First-principles data

According to LAK on r2SCAN geometries, an O atom (bonded to 1 In, 1 Ga and 2 Zn; 3.22 Å from the defect) at an O vacancy (charge 0; the missing O was bonded to 2 In and 1 Ga; nearest metals In at 1.5 Å, In at 2.0 Å, Ga at 2.9 Å, Ga at 3.2 Å and In at 3.2 Å) in low-density a-InGaZnO4 (ρ = 5.53 g/cm³) (remark: such values missed their lab check; a learned potential made the glass) has a ¹⁷O QCC (C_Q) of -2.69 MHz.
At the rev-vdW-DF2 level, Si* on Al/Co-terminated CoAl(110) (remark: this method missed its lab check) shows a formation energy w.r.t. SiH4(g) + H2(g) of -0.76 eV.
At the harmonic transition-state theory on r2SCAN+rVV10//rev-vdW-DF2 level, the reaction Mo(CH2CHCH2)Cp(CO)2* + O* → MoCp(CO)2* + CH2CH(CH2)O* on Mo(321) (remark: the same calculation in rev-vdW-DF2 missed its lab check on barriers; the barrier may be far too high, as the path may not begin at the reactant's lowest pose; only an estimate, as no saddle converged) shows a log10 of the forward rate constant in site⁻¹ s⁻¹ at 200 °C and unit coverages of -23.7, a log10 of the forward rate constant in site⁻¹ s⁻¹ at 300 °C and unit coverages of -17.2, a log10 of the forward rate constant in site⁻¹ s⁻¹ at 400 °C and unit coverages of -12.6 and a log10 of the reverse rate constant in s⁻¹ at 300 °C, per site at unit coverages of -12.6.
At the optB88-vdW//rev-vdW-DF2 level, the reaction Ru(CH2C(CH)CH2)(CO)3* → Ru(CO)3* + CH2C(CH)CH2* on Ru(0001) (remark: the same calculation in rev-vdW-DF2 missed its lab check; a ligand is bound by another atom than usual; only an estimate, as no saddle converged) shows an activation energy from the adsorbed reactant of 0.41 eV.
At the PBE0-D3(BJ)/SMD//B3LYP-D4 with no outer waters and a literature proton hydration energy level, the aqueous equilibrium [GeCl2(OH)2(H2O)] + Cl⁻ + H⁺ ⇌ [GeCl3(OH)] + 2 H2O (remark: not checked against measurements, and ωB97M-V/SMD's mean absolute error on binding constants is 8.1 log units) shows a log10(K_eq) at T = 25 °C of 8.1.
At the r2SCAN+rVV10 level, a capacitor at V = 0 (film: wurtzite Al0.67Sc0.33N (0001), both electrodes: TiN (111) with Ti termination) (8 cation planes thick, ordered alloy with zigzag chains of the rarer cation, rock-salt TiN strained to fit the film, abrupt single-domain model, with 1 N added for each outermost cation at its top interface, polarized toward the top interface, planes counted from the interface that the polarization points away from) (remark: not checked against measurements; the electrode is strained by up to 5.6%) shows an out-of-plane polar offset Δz(cation–anion) at cation plane 1 of 0.64 Å, an out-of-plane polar offset Δz(cation–anion) at cation plane 2 of 0.53 Å, an out-of-plane polar offset Δz(cation–anion) at cation plane 3 of 0.54 Å, an out-of-plane polar offset Δz(cation–anion) at cation plane 4 of 0.55 Å, an out-of-plane polar offset Δz(cation–anion) at cation plane 5 of 0.54 Å and an out-of-plane polar offset Δz(cation–anion) at cation plane 6 of 0.54 Å.
At the HSE06-D3(BJ)//r2SCAN+rVV10 level, the reaction Ge2H6 → GeH2(GeH3)* + H* (opening one of the surface's Si-Si bonds) on Cl-capped silicon (100)-(2×1) surface, one Cl on each atom of the dimers (supercell area of 1.18 nm²) (remark: not checked against measurements) shows a final-state energy with products adsorbed, relative to reactants at infinite separation of 0.39 eV.
At the ωB97M-V//ωB97X-D3(BJ) level, the gas-phase dissociation Hthd⁺ → thd + H⁺ (parent molecule: 2,2,6,6-tetramethyl-3,5-heptanedione (enol), thd: the neutral radical of the 2,2,6,6-tetramethyl-3,5-heptanedionato ligand) (remark: not checked against measurements) shows an E_diss at 0 K of 9.30 eV.
According to DFT (r2SCAN), an In atom (bonded to 6 O; 2.65 Å from the defect) at an O vacancy (charge +2; the missing O was bonded to 2 In and 2 Zn; nearest metals Zn at 2.2 Å, Zn at 2.4 Å, In at 2.5 Å, In at 2.7 Å and Ga at 2.9 Å) in amorphous In-Ga-Zn oxide (In:Ga:Zn = 2:1:1) (remark: such values missed their lab check, which had only other elements; a learned potential made the glass; includes a lasting rearrangement of the glass) has an indium-115 quadrupolar coupling C_Q of 325 MHz and a η_Q of 0.36.
At the PBE0-D3(BJ)/SMD//B3LYP-D4 level, Si–Si bond scission by OH⁻ in water for the silicon model cluster SiHF2–SiH3 (3 extra explicit H2O, [etchant] = 1 M, associative pathway) (remark: this method missed its lab check) shows a ΔG‡(25 °C, largest rise from reactants or any earlier minimum) of 45.0 kJ mol⁻¹ and a log10 of the pseudo-first-order Eyring rate constant per bond in s⁻¹ at 25 °C and 1 mol/L etchant of 4.9.
According to r2SCAN+rVV10, the reaction Ru(tmm)(CO)3 → Ru(tmm)(CO)2* + CO (Ru(tmm)(CO)3 = tricarbonyl(trimethylenemethane)ruthenium) at a full inhibitor layer of acetic acid (bound by AcOH + OH* → C2H3O2* + H2O; 5.6 per nm²), less one molecule per cell, on model native oxide of Cu: Cu2O(100), bridging OH coverage 5.6 per nm² (supercell area of 1.43 nm²) has a partial charge of the reacting O atom at the transition state from Bader analysis of -1.18 e, a partial charge of the reacting Ru atom at the transition state from Bader analysis of 0.89 e and a partial charge of the reacting C atom at the transition state from Bader analysis of 1.00 e.
According to optB88-vdW//rev-vdW-DF2, the TaN(10-11) surface reaction Ta(NH)Br2* → Ta(NH)Br* + Br* (ε phase, N-terminated slab) (remark: the same calculation in rev-vdW-DF2 missed its lab check; the saddle is mainly another motion than the bond's breaking) has an activation energy from the adsorbed reactant of 0.48 eV.